compound  space group  case  method  remark  result  experiment
MgCdZn2O4  I-4m2  -  PBEsol+U  -  theoretical band gap 0.3 eV  -
Yb4SiSe3  P2/c, no. 13  -  r2SCAN  doubtful: the average over energy may be far from the value at the Fermi level itself, and can even change the other way  density of states within about 0.4 eV of the Fermi level 6.003 states/eV per atom  -
FeCo4Pt  P6/mmm, no. 191  -  LDA  -  density of states within about 0.2 eV of the Fermi level 0.855 states/eV per atom; spin polarisation near the Fermi level -61.62 %; largest spin moment on one atom 2.587 μB  -
ordered Zr0.5Ti0.5Co  Fm-3m, no. 225  -1.6% biaxial strain in the (111) plane  WC  -  density of states within about 0.2 eV of the Fermi level 1.131 states/eV per atom; mean Fermi velocity 2.753 10⁵ m/s; spin polarisation near the Fermi level 9.59 %; largest spin moment on one atom 0.815 μB  -
Rb2Na2Pb4SbAs3  Cm  +2% biaxial strain in the (001) plane  HSE06  -  longest distance from Pb to its first shell of neighbours 2.984 Å; strain normal to the (001) plane -1.087 %  -
RbAgPtF6  P312, no. 149  -  r2SCAN  -  elastic constant C33 19.52 GPa; elastic constant C44 12.18 GPa; Poisson's ratio (Hill average) 0.378; longitudinal speed of sound in a polycrystal 2.609 km/s; transverse speed of sound in a polycrystal 1.157 km/s; elastic Debye temperature 145.4 K  -
Sc4CSeS2  P-1, no. 2  +2.4% biaxial strain in the (001) plane  LDA  -  density of states within about 0.4 eV of the Fermi level 0.363 states/eV per atom  -
HfN  F-43m  -  r2SCAN  -  density 10.92 g/cm³; mean distance to the nearest neighbour 2.119 Å; lattice constant a 4.893 Å; shortest distance from Hf to another atom 2.119 Å  HfN (Fm-3m): density = 14 g/cm³
Ba2CrNbO6  Fm-3m, no. 225  -0.8% uniaxial strain along [111]  HSE06  not the ground state  largest spin moment on one atom 2.800 μB  -
MgRh2Zn3Si2  P3m1  -  PET-OMat-S (machine-learned potential)  -  shear modulus (Hill average) 63.71 GPa; Young's modulus (Hill average) 161.5 GPa; elastic constant C11 235.7 GPa; elastic constant C12 109.5 GPa; elastic constant C13 50.72 GPa; elastic constant C33 175.7 GPa  -
Bi2Al2Te3S3  Pm  -  rVV10  -  hole mass (harmonic mean over directions) 0.406 m_e  -
Ag2CuPO4  P1  +0.8% uniaxial strain along [001]  r2SCAN  -  volume 13 Å³/atom  -
WNi3  P4/mmm, no. 123  -  BEEF-vdW  -  density of states within about 0.2 eV of the Fermi level 1.427 states/eV per atom; mean Fermi velocity 2.377 10⁵ m/s  -
Y3MoSe6  R-3, no. 148  -  r2SCAN  doubtful: a missing or small moment may come from starting with too little spin, or none  magnetic moment 0.0 μB/atom  -
V2Fe3Pt3  Pmmm, no. 47  -  PBEsol  doubtful  theoretical band gap 0.0 eV  -
Li2NiBr5  Cm, no. 8  +0.8% biaxial strain in the (010) plane  HSE06  -  theoretical band gap 1.0 eV  -